Ru (0001), bare, reaction Hf(NMe2)4 → C8H23HfN4* + H* (by C-H scission; Hf(NMe2)4 = tetrakis(dimethylamido)hafnium) at a full inhibitor layer of benzotriazole (bound by benzotriazole → C6H5N3*; 1.9 per nm²), less one molecule per cell,, 1.57 nm² cell, gas at 10 Pa by transition-state theory on rev-vdW-DF2//r2SCAN+rVV10 (remark: not checked against measurements; with estimated vibrations) => log10 of the net rate per site in s⁻¹ at 150 °C, for this reaction in the absence of competing ones 4.1, log10 of the net rate per site in s⁻¹ at 250 °C, for this reaction in the absence of competing ones 4.1, log10 of the net rate per site in s⁻¹ at 350 °C, for this reaction in the absence of competing ones 4.0
W (110), bare, reaction HfCl4 → HfCl3* + Cl* at a full inhibitor layer of CF3COOH (bound by CF3COOH → C2OF3* + O* + ½ H2; 3.4 per nm²), less one molecule per cell,, 1.48 nm² cell, gas at 10 Pa by transition-state theory on rev-vdW-DF2//r2SCAN+rVV10 (remark: not checked against measurements; an unconfirmed saddle; the product can fall back, so it assumes a further step that takes 1 s; with estimated vibrations) => log10 of the net rate per site in s⁻¹ at 150 °C, for this reaction in the absence of competing ones 4.2, log10 of the net rate per site in s⁻¹ at 250 °C, for this reaction in the absence of competing ones 2.2, log10 of the net rate per site in s⁻¹ at 350 °C, for this reaction in the absence of competing ones -0.3